Calculated properties

Task: estimate the r2SCAN result for scandium nickel borocarbide (I4/mmm, #139).
Answer: formation energy -0.56 eV/atom

Task: estimate the LDA result for ordered BeSiP₁.₅Sb₀.₅ (C2, #5).
Answer: formation energy -0.23 eV/atom

Q: What does MS2 give for CaRhFeAsP (Imm2) (remark: doubtful: it includes the strain energy of another functional's geometry)?
A: The formation energy is -0.69 eV/atom.

Q: What does r2SCAN give for the lutetium copper tin selenide Lu₃CuSnSe₇ (P6₃, #173)?
A: The formation energy is -1.38 eV/atom.